First-principles data

Calculations on N on Al's site in wurtzite AlN (P63mc) (charge -2, spin 1, about Cs symmetry, nucleus: Al with 4 N at 1.81 to 1.96 Å, 2.41 Å from the atom with the most spin) with DD-PBE0 on HSE06 geometries (remark: the isotropic part lacks core polarization) yield an isotropic ²⁷Al HFCC of -4.06 MHz and a ²⁷Al dipolar hyperfine coupling b (A$_∥$ = a$_{iso}$ + 2b) of 1.66 MHz.
With HSE06, we obtain for the N-N pair (N$_{O}$–N$_{O}$) in alpha-Al$_2$O$_3$ (charge -1, spin 1/2, about C1 symmetry, nucleus: Al with 5 O at 1.86 to 2.01 Å and 1 N at 1.87 Å, 1.87 Å from the atom with the most spin) (remark: the isotropic part lacks core polarization) an isotropic ²⁷Al HFCC of -18.8 MHz and a ²⁷Al dipolar hyperfine coupling b (A$_∥$ = a$_{iso}$ + 2b) of 1.16 MHz.